{"formula": "CH3CHI* on Ru(0001) at an acac precoverage of 2.5 nm⁻²", "case": "1.59 nm² cell, acac: acetylacetonate", "xc": "RPBE//rev-vdW-DF2", "remark": "the same calculation in rev-vdW-DF2 missed its lab check on clean surfaces; the clean surface's cell may differ in width", "change in adsorption energy from the clean surface (positive if weaker) [eV]": -0.53}